Computed values

TiV3S2Se4Te2 [P3m1] by r2SCAN+rVV10 -> net spin moment 0.35 μB per atom
Sr3MgFe2O9 [P-3m1], -1.5% biaxial strain in the (0001) plane by r2SCAN -> net spin moment 0.00 μB per atom
Hf8V3CrIr4 [Pm-3m] by PBEsol -> net spin moment 0.38 μB per atom
L12 TiCo3, +1.5% biaxial strain parallel to (110) by WC -> net spin moment 0.67 μB per atom
PtPdCo3 [Imm2] by PBEsol -> net spin moment 1.19 μB per atom
SrReTeO6 [P312] by HSE06 -> net spin moment 0.11 μB per atom
YFeCd5 [P4/mmm], -1.6% biaxial strain parallel to (110) by HSE06 (remark: not the ground state) -> net spin moment 0.00 μB per atom
BaCoBi2 [Cmcm], magnetic ordering: ferromagnetic by vdW-DF-cx -> net spin moment 0.16 μB per atom